With HSE06-D3//r2SCAN+rVV10, we obtain for trisilylamine adsorbed on α-cristobalite SiO2(101) with 4.9 Si-CH3 per nm² (coverage 0.61 per nm², intact) (remark: not checked against measurements) an energy of adsorption, negative when adsorption is favorable of -0.47 eV.
Calculations on AlH3(N(CH3)3)* dissociation to AlH3* and N(CH3)3* on a molybdenum (110) surface precovered with 10.7 O nm⁻² (1.12 nm² cell) with optB88-vdW//rev-vdW-DF2 (remark: the same calculation in rev-vdW-DF2 missed its lab check on clean surfaces' barriers; the layer has a lower arrangement that the search missed; the layer rearranges into a higher form than its reference, and a lower one may exist; only an estimate, as no saddle converged; further bonds break past the saddle) yield a transition-state energy referenced to the vapor-phase reactant of -1.36 eV.
Calculations on one impact of a neutral 50 eV Xe atom on clean Si(100) (p(2×2), buckled dimers) (incident along the normal, on a line that passes 1.79 Å from Si at the top and 0.84 Å from Si 1.4 Å below the top, slab at 0 K, depths below the host's highest atom, negative above it) with r2SCAN molecular dynamics (remark: one trajectory, not a mean) yield a ΔE_pot(t = 1.3 fs) of -0.01 eV, a ΔE_pot(t = 8.9 fs) of 0.07 eV, a ΔE_pot(t = 16.5 fs) of 0.45 eV, a ΔE_pot(t = 24.1 fs) of 1.58 eV, a ΔE_pot(t = 31.9 fs) of 3.94 eV and a ΔE_pot(t = 40.1 fs) of 7.51 eV.
With r2SCAN ΔSCF on HSE06 geometries, we obtain for a Si atom (bonded to 1 H at 1.48 Å, 2 Si at 2.35 Å and 1 Ge at 2.39 Å; bonded to the added H; 1.6 Å into the Si0.75Ge0.25 from the Si0.75Ge0.25/SiO2 interface at the channel's upper face) at a Si vacancy with added 2 H (charge -1; spin moment 1 μB; 2.5 Å into the Si0.75Ge0.25 from the Si0.75Ge0.25/SiO2 interface at the channel's upper face) in a stack of HfO2/SiO2 on Si0.75Ge0.25(001) strained to Si (remark: atoms' shifts narrowly missed their lab check; one small model of the interface; the alloy is an ordered stand-in; the mean of any spin-split line; the frozen core made Si's shifts 12% too large in test molecules) an E_B(Si 2p) − ⟨E_B⟩(Si 2p inside defect-free Si0.75Ge0.25) of -0.43 eV.
With DFT (r2SCAN), we obtain for the Se-substituted N dangling bond (three Ga back-bonds) near the SiO2/polar GaN interface (1.1 Å into the GaN from interface 2, the N face, (000-1), of GaN against SiO2) (remark: one site in one model; one charge is only metastable; the same calculation in HSE06 missed its lab check) a (+1/0) charge transition level above the VBM of GaN of -0.02 eV.
With DD-PBE0 on HSE06 geometries, we obtain for Hg on Si's site in β-Si3N4 (P63/m) (charge 0, spin 1, about Cs symmetry, nucleus: Si with 4 N at 1.71 to 1.73 Å, 1.73 Å from the atom with the most spin) (remark: the isotropic part lacks core polarization) an isotropic ²⁹Si hyperfine parameter A_iso of 13.7 MHz and an anisotropic ²⁹Si hyperfine constant b (A∥ = a + 2b) of 0.15 MHz.
Calculations on an O atom (neighbours Ga at 1.87 Å (which has 4 O), Zn at 2.13 Å (5 O), Ga at 2.19 Å (5 O), In at 2.26 Å (6 O); 2.6 Å from the defect) at an O vacancy (charge +2; the missing O was bonded to 1 In and 2 Ga; nearest metals In at 2.2 Å, Ga at 2.4 Å, Ga at 2.8 Å, Ga at 2.9 Å and Zn at 3.0 Å) in a-InGaZnO (In:Ga:Zn = 1:3:2) with HSE06 on r2SCAN geometries (remark: such values missed their lab check; a learned potential made the glass) yield a NQCC C_Q for ¹⁷O of -3.79 MHz and a quadrupolar asymmetry parameter η_Q of 0.34.
Calculations on initially bare ZrN(100), after replacing 9.5 N per nm² by 2 O each (0.84 nm² cell) with RPBE//r2SCAN+rVV10 (remark: a rebuilt layer, which a real surface needn't reach; the slab may be too thin) yield a vacuum level relative to the Fermi level of 2.88 eV and a work-function difference, modified minus unmodified surface of 0.76 eV.